Task: estimate the r2SCAN+rVV10 result for a surface O atom (bonded to H and Hf, and to Hf of the adsorbate; donating an H bond to O; 2.7 Å below the adsorbate-free surface's top heavy atom) beside the adsorbed product of the step O-H* + O-HfCl3* → (O)2HfCl2* + HCl (earlier: HfCl4 binds at O-H and loses Cl as HCl) on non-crystalline HfO2 carrying 6.7 OH per nm² of surface (coverage = 0.84/nm2) (remark: one small patch, and a learned potential made the glass; the product may have lower forms).
Answer: r(O-H) 0.97 Å, r(O-Hf) 2.29 Å, interatomic distance of the O-Hf bond (substrate to adsorbate) 2.07 Å and H···A contact length of the donated hydrogen bond (A = O) 2.02 Å